compound, case, functional, remark, result
amorphous In-Ga-O with In:Ga = 1:5, "O atom (bonded to 1 In and 2 Ga; 2.56 Å from the defect) at an O vacancy (charge 0; the missing O was bonded to 2 In and 2 Ga; nearest metals Ga at 1.0 Å, Ga at 2.2 Å, In at 2.2 Å, In at 2.8 Å and Ga at 3.2 Å)", HSE06 on r²SCAN geometries, such values missed their lab check; a learned potential made the glass, quadrupole coupling C_Q of ¹⁷O 5.69 MHz
amorphous Ga-Zn oxide (Ga:Zn = 1:2), "O atom (bonded to 1 Ga and 3 Zn; 3.59 Å from the defect) at interstitial H (charge +1; as a hydroxyl; nearest metals Zn at 2.5 Å, Ga at 2.5 Å, Zn at 2.6 Å, Zn at 2.9 Å and Zn at 3.1 Å)", HSE06 on r²SCAN geometries, "such values missed their lab check; a learned potential made the glass; the sign means little, as η is near 1", quadrupole coupling C_Q of ¹⁷O -3.03 MHz
amorphous Ga-Zn-O with Ga:Zn = 5:1, "O atom (neighbours Ga at 1.84 Å (which has 4 O), Ga at 1.89 Å (4 O), Ga at 1.96 Å (4 O); 1.68 Å from the defect) at an O vacancy holding two H (charge 0; as two H on metals; the missing O was bonded to 3 Ga; nearest metals Ga at 1.7 Å, Ga at 1.9 Å, Ga at 2.0 Å, Ga at 3.2 Å and Zn at 3.2 Å)", HSE06 on r²SCAN geometries, such values missed their lab check; a learned potential made the glass; includes a lasting rearrangement of the glass, quadrupole coupling C_Q of ¹⁷O 7.35 MHz; field-gradient asymmetry η 0.40
amorphous Ga-Zn-O with Ga:Zn = 2:1, "O atom (bonded to 2 Ga and 1 Zn; 3.63 Å from the defect) at an O vacancy holding one H (charge -1; as H on metal; the missing O was bonded to 3 Ga; nearest metals Ga at 1.7 Å, Ga at 1.8 Å, Ga at 2.2 Å, Zn at 2.9 Å and Ga at 3.1 Å)", LAK on r²SCAN geometries, such values missed their lab check; a learned potential made the glass; metals trap two of the electrons, quadrupole coupling C_Q of ¹⁷O 4.72 MHz
amorphous Ga-Zn-O with Ga:Zn = 1:5, "O atom (neighbours Zn at 1.94 Å (which has 4 O), Zn at 1.97 Å (4 O), Zn at 1.98 Å (4 O), Zn at 2.05 Å (3 O); 2.85 Å from the defect) at an O vacancy (charge 0; the missing O was bonded to 4 Zn; nearest metals Zn at 1.3 Å, Zn at 1.7 Å, Zn at 1.8 Å, Zn at 2.9 Å and Zn at 3.5 Å)", HSE06 on r²SCAN geometries, such values missed their lab check; a learned potential made the glass, quadrupole coupling C_Q of ¹⁷O 2.14 MHz; field-gradient asymmetry η 0.50
amorphous In-Zn-O with In:Zn = 1:5, "O atom (bonded to 1 In and 2 Zn at 1.93 to 2.02 Å), pristine structure from quench run 3", DFT (r2SCAN), such values missed their lab check; a learned potential made the glass, quadrupole coupling C_Q of ¹⁷O 4.26 MHz; field-gradient asymmetry η 0.38
amorphous In-Zn-O with In:Zn = 1:3, "O atom (bonded to 5 Zn; 2.73 Å from the defect) at an O vacancy with one H 2.5 Å away (charge -1; as H on metal; the missing O was bonded to 1 In and 3 Zn; the metals nearest to the vacant site are Zn at 1.5 Å, Zn at 1.7 Å, In at 2.1 Å, Zn at 2.1 Å and Zn at 3.1 Å)", HSE06 on r²SCAN geometries, "such values missed their lab check; a learned potential made the glass; it may ionize in a larger cell; metals trap two of the electrons, and in HSE06 such forms are almost never as stable as charge +1", quadrupole coupling C_Q of ¹⁷O 1.77 MHz
amorphous In-Zn oxide (In:Zn = 1:1), "O atom (bonded to 1 In and 3 Zn; 2.96 Å from the defect) at an O vacancy (charge 0; the missing O was bonded to 4 In; nearest metals In at 1.4 Å, In at 2.0 Å, In at 2.4 Å, In at 2.5 Å and Zn at 3.3 Å)", HSE06 on r²SCAN geometries, such values missed their lab check; a learned potential made the glass, quadrupole coupling C_Q of ¹⁷O -2.07 MHz
amorphous In-Ga-O with In:Ga = 1:1, "O atom (bonded to 2 In and 1 Ga at 1.82 to 2.15 Å), pristine structure from quench run 6", HSE06 on r²SCAN geometries, such values missed their lab check; a learned potential made the glass, quadrupole coupling C_Q of ¹⁷O 5.43 MHz
amorphous Ga-Zn-O with Ga:Zn = 1:1, "O atom (bonded to 2 Ga and 1 Zn; 3.48 Å from the defect) at interstitial H (charge -1; as a hydroxyl; nearest metals Ga at 2.3 Å, Zn at 2.4 Å, Zn at 2.6 Å, Zn at 2.7 Å and Zn at 2.9 Å)", HSE06 on r²SCAN geometries, such values missed their lab check; a learned potential made the glass; metals trap two of the electrons, quadrupole coupling C_Q of ¹⁷O 5.37 MHz
amorphous phase of In-Ga-Zn-O with 5:1:6 cation stoichiometry, "O atom (bonded to 1 In, 1 Ga and 2 Zn; 3.42 Å from the defect) at an O vacancy holding one H (charge +1; as H on metal; the missing O was bonded to 4 Zn; nearest metals Zn at 1.9 Å, Zn at 1.9 Å, Zn at 1.9 Å, Zn at 2.2 Å and Ga at 3.4 Å)", HSE06 on r²SCAN geometries, such values missed their lab check; a learned potential made the glass, quadrupole coupling C_Q of ¹⁷O -1.39 MHz
amorphous In-Zn-O with In:Zn = 1:2, "O atom (bonded to 2 In and 3 Zn at 1.99 to 2.29 Å), pristine structure from quench run 4", HSE06 on r²SCAN geometries, such values missed their lab check; a learned potential made the glass, quadrupole coupling C_Q of ¹⁷O -2.66 MHz
amorphous In-Ga-O with In:Ga = 3:1, "O atom (bonded to 3 In and 1 Ga at 1.85 to 2.64 Å), pristine structure from quench run 6", DFT (r2SCAN), such values missed their lab check; a learned potential made the glass, quadrupole coupling C_Q of ¹⁷O 2.99 MHz; field-gradient asymmetry η 0.09
amorphous In-Ga-O with In:Ga = 1:2, "O atom (bonded to 3 Ga; 3.38 Å from the defect) at an O vacancy (charge +2; the missing O was bonded to 1 In and 2 Ga; nearest metals Ga at 2.0 Å, Ga at 2.3 Å, In at 2.5 Å, Ga at 2.9 Å and Ga at 3.1 Å)", HSE06 on r²SCAN geometries, such values missed their lab check; a learned potential made the glass, quadrupole coupling C_Q of ¹⁷O 5.64 MHz
amorphous In-Zn-O with In:Zn = 5:1, "O atom (bonded to 2 In and 2 Zn; 2.86 Å from the defect) at an O vacancy (charge +2; the missing O was bonded to 3 In; nearest metals In at 2.2 Å, In at 2.4 Å, In at 2.7 Å, Zn at 2.9 Å and In at 3.4 Å)", DFT (r2SCAN), such values missed their lab check; a learned potential made the glass, quadrupole coupling C_Q of ¹⁷O -4.22 MHz; field-gradient asymmetry η 0.10
amorphous In-Ga-Zn oxide (In:Ga:Zn = 3:2:1), "O atom (bonded to 2 In, 1 Ga and 1 Zn; 3.25 Å from the defect) at interstitial H (charge -1; as a hydroxyl; nearest metals Ga at 2.3 Å, Ga at 2.6 Å, Zn at 2.6 Å, Ga at 2.7 Å and In at 2.9 Å)", HSE06 on r²SCAN geometries, "such values missed their lab check; a learned potential made the glass; it may ionize in a larger cell; metals trap two of the electrons, and in HSE06 such forms are almost never as stable as charge +1", quadrupole coupling C_Q of ¹⁷O 3.88 MHz